{"formula": "Al(C2H5)Cl on the γ-TiAl(110) surface terminated by Al", "xc": "rev-vdW-DF2", "remark": "this method missed its lab check", "formation energy relative to Al(s), CH4(g), HCl(g) and H2(g) [eV]": -1.04}